Calculated properties

We ran PBE+D3(BJ) on Al3As6GaIn5Sb3 (P31m) (remark: doubtful: it includes the strain energy of another functional's geometry) and found that its energy of mixing from Ga2AlSbAs2 and In2AlSbAs2 in the P3m1 structure is -4.199 meV/atom.